## Al4P2NAs (Pm)
GGA-PBEsol results
mixing enthalpy with respect to Amm2 Al4P3As and Amm2 Al4N3As: 108.1 meV/atom